Calculated properties

amorphous gallium zinc oxide with an atomic Ga:Zn ratio of 1:1, O atom (bonded to 3 Ga and 1 Zn; to 2 Ga and 1 Zn without the defect; 3.28 Å from the defect) at an O vacancy (charge 0; the missing O was bonded to 2 Ga and 1 Zn; nearest metals Ga at 1.5 Å, Ga at 1.7 Å, Ga at 3.5 Å, Ga at 3.6 Å and Zn at 3.6 Å) by r2SCAN (remark: not checked against measurements; a learned potential made the glass; includes a lasting rearrangement of the glass; with the core hole its sign may differ) -> initial-state oxygen 1s core-electron binding energy minus its mean value in the film without defects 0.87 eV, initial-state contribution to the O 1s binding energy shift, referenced to the same atom with no defect present 0.33 eV
α-aluminum oxide in R3̄c, Nb on the Al site, net spin 2 μB at charge 0 and 3 μB at charge -1 by HSE06 -> ΔQ (0/-1) 1.01 amu^½ Å, largest shift in atomic position between the relaxed 0 and -1 charge states 0.07 angstrom
pristine TiN(100) surface, reaction ZrCp(NMe2)3 → Zr(C5H5)(NMe2)2* + NMe2* (dissociative adsorption), 1.16 nm² cell by RPBE//r²SCAN+rVV10 (remark: r2SCAN+rVV10 missed its lab check on barriers; a structure isn't fully relaxed; crowded by its periodic images; its electronic state is in doubt) -> forward reaction barrier from the adsorbed state 0.85 eV, transition-state energy relative to the separated reactants 2.29 eV, reverse activation barrier Ea(rev) 1.45 eV, effective energy barrier (largest climb from any state to any later state on the path) 2.29 eV
amorphous Al₂O₃ on an amorphous InGaZn₄O₇ substrate, O atom (bonded to 3 Al at 1.76 to 1.83 Å; 3.4 Å from the defect's centre; 4.1 Å into the amorphous Al2O3 from the interface) at an O vacancy with 2 N in place of 2 O beside it (charge 0; 0.7 Å into the amorphous Al2O3 from the interface) in a stack by r²SCAN ΔSCF on HSE06 geometries (remark: atoms' shifts narrowly missed their lab check; one small model of the interface; includes a wider rearrangement of the stack; atoms move off their sites) -> O 1s core-level shift relative to the same atom in the defect-free structure 0.52 eV
water-induced Si–F scission in Si(OH)₃-F under aqueous conditions, 1 further explicit water, in pure water, associative path by PBE0-D3(BJ)/SMD//B3LYP-D4 (remark: this method missed its lab check; in ωB97M-V/SMD it lies below a neighboring minimum, so is no barrier from that side) -> ΔG of TS1 for Si-O bond formation at 25 °C with respect to the separate reactants 36.9 kJ/mol
GaF₃(011̄2), fivefold site, top Ga atom (originally bonded to 5 F) carrying 2 OH (the surface has 2 F fewer), 2.01 nm² cell by r²SCAN+rVV10 -> Bader charge of the Ga atom 2.15 e, Σq_Bader over the ligands -1.24 e, outward relaxation of the Ga atom 0.04 angstrom, shortest Ga–surface bond length 1.84 angstrom, CN of Ga to the surface (remaining bonds, excluding ligands) 3
aqueous-phase hydrolysis of the Si-O linkage by H₃O⁺ in the Si(OSiH₃)₂F-OSiH₃ cluster representing SiO₂, 3 further explicit waters, etchant at 1 mol/L, associative path by ωB97M-V/SMD//B3LYP-D4 (remark: this method missed its lab check; probably too high, as the hydronium must stay beside the bond) -> ΔG of the first intermediate (adduct) vs. separated reactants at 25 °C 73.4 kJ/mol, free energy at 25 °C of the second activated complex (2 hydrogen transfers) relative to the sum of the individual reactant free energies 91.4 kJ/mol, Gibbs free energy change from the separated reactants to the second intermediate, an adduct, at 25 °C 81.5 kJ/mol, relative Gibbs energy of intermediate 3 (adduct, 25 °C, separated reactants = 0) 82.3 kJ/mol
crystalline PbF₂ in Fm-3m, etch reaction PbF2(s) + 2 HI(g) → PbI2(g) + 2 HF(g) by rev-vdW-DF2//r²SCAN+rVV10 (remark: only r2SCAN+rVV10 has a lab check's verdict) -> ΔE_rxn per atom removed (overall reaction) 0.98 eV
trimethylindium adsorbed on clean InAs(110), coverage 0.64 per nm², reacted: split into InC2H6 (on As) and CH3 (on In), 1 In-C bond opened by RPBE-D3//r²SCAN+rVV10 (remark: the same calculation in r2SCAN+rVV10 missed its lab check; other products may be lower) -> energy of reactive adsorption from the gas phase, negative for exothermic adsorption -1.18 eV
protonolysis channel of the gas-phase In(CH₃)₃ + HN(CH₃)₂ reaction leading to In(N(CH₃)₂)(CH₃)₂ + CH₄ by transition-state theory with Eckart tunneling on ωB97M-V//ωB97X-D3(BJ) (remark: this method missed its lab check on rates) -> log10 of the ratio of reaction rate to collision rate at 100 °C in the high-pressure limit -13.9, log10 of the ratio of reaction rate to collision rate at 200 °C in the high-pressure limit -12.4, log10 of the ratio of reaction rate to collision rate at 300 °C in the high-pressure limit -11.3, log10 of the ratio of reaction rate to collision rate at 400 °C in the high-pressure limit -10.4
Si₃Ge:P (host space group P-4m2, [P] = 1.9×10²⁰ cm⁻³, 0.521% of Si sites), ordered alloy, periodic array of neutral dopants, site beside 4 Si, at the undoped r2SCAN lattice, site symmetry -42m, no spin-orbit coupling by LAK on r²SCAN geometries (remark: not checked against measurements; another form is close in energy, and other methods may prefer it; the sampled k-points may miss some valleys) -> EF − EC (undoped host with the same number of electrons in jellium) 0.200 eV
Pt(111)/wz-Al₀.₆₇Sc₀.₃₃N(0001)/Pt(111) heterostructure under short-circuit conditions, 8 cation planes thick, ordered alloy with zigzag chains of the rarer cation, fcc Pt strained to fit the film, single domain, with 1/3 O added for each outermost cation at its top interface, at the bottom electrode by RPBE on r²SCAN+rVV10 geometries (remark: the same calculation in r2SCAN+rVV10 missed its lab check; an interface reacted; includes any change in the interface's bonding) -> electron barrier change ΔΦn upon polarization switching (away from the electrode minus toward it) -0.55 eV
the reaction Ti(CH3)Cl3* + H* → Ti(CH3)Cl2* + HCl* on Al-terminated Al3Ti(110) precovered with 17.1 H per nm², 1.4 nm² cell by harmonic transition-state theory on rev-vdW-DF2 (remark: this method missed its lab check on clean surfaces' barriers; the barrier may be too high, as the path starts above the reactants' lowest state; the surface itself rearranges; the layer rearranges into a higher form than its reference, and a lower one may exist; the search may have missed a lower arrangement of the layer; a lower path, on which other bonds change too, may exist; may be too fast, as any rise to the separated fragments isn't counted) -> base-10 logarithm of the per-site forward rate constant in s⁻¹ at 200 °C and unit coverages -12.2, base-10 logarithm of the per-site forward rate constant in s⁻¹ at 300 °C and unit coverages -8.0, base-10 logarithm of the per-site forward rate constant in s⁻¹ at 400 °C and unit coverages -5.0
elementary step NH* → H* + N* on NH/Rh(211) (9.4 NH nm⁻² preadsorbed), 1.07 nm² cell by RPBE//rev-vdW-DF2 (remark: not checked against measurements; the layer rearranges into a higher form than its reference, and a lower one may exist) -> reaction energy for separately adsorbed reactants and products 0.37 eV
(101) face of low-cristobalite SiO₂ carrying 4.9 Cl atoms per nm², recoil ejection of SiCl from the surface, kick along the outward normal to the group SiCl as a whole, which has 3 Si-O bonds to the surface and whose Si lies 1.88 Å below the highest atom, 1.63 nm² cell at 0 K, one trajectory after a recoil of 39.05 eV by r²SCAN molecular dynamics -> ΔE_pot at 4.97 fs 2.92 eV, ΔE_pot at 10.02 fs 7.72 eV, ΔE_pot at 15.19 fs 11.36 eV, ΔE_pot at 21.38 fs 13.66 eV, ΔE_pot at 27.75 fs 15.35 eV, ΔE_pot at 33.41 fs 16.76 eV
wurtzite aluminum nitride in P6₃mc, Mn on the Al site, charge +1, spin 3/2, about Cs symmetry, nucleus: N with 1 Mn at 1.87 Å and 3 Al at 1.93 to 1.95 Å, 1.87 Å from the atom with the most spin, mean of 2 alike by HSE06 -> p-projected spin magnetization within the atom's PAW sphere -0.073 electrons